Calculated properties

| Compound | Space group | Case | Functional | Remark | Result |
|---|---|---|---|---|---|
| (11-20)-oriented CsInVCl6 surface | P312, trigonal | 6.5 Å thick | r2SCAN+rVV10 | not the ground state | highest spin magnetic moment among all atomic sites 2.483 μB |
| CoPdNi3 | Imm2, orthorhombic | - | DFT (PBEsol) | - | average volume per atom 11 Å3/atom |
| (10-11)-oriented La2Pd6In surface | P-3m1, trigonal | 11.6 Å thick | SG4 | - | workfunction 2.8 eV |
| LiTlPb2O6 | R3, rhombohedral | Sc substitutional on Pb (ScPb) (site 2 of 2), 1 of 8 replaced | DFT-LDA | - | calculated max. energy gap near E_F 0.395 eV; calculated E_LUMO − E_HOMO 0.000 eV |